## KAgSe (P4/nmm)
r2SCAN+rVV10 results
shear modulus: 15 GPa
Young's modulus: 40 GPa

## MnCr3O6 (P21)
r2SCAN results
density: 5.24 g/cm³
energy above competing phases: 31 meV/atom
cohesive energy: 5.39 eV/atom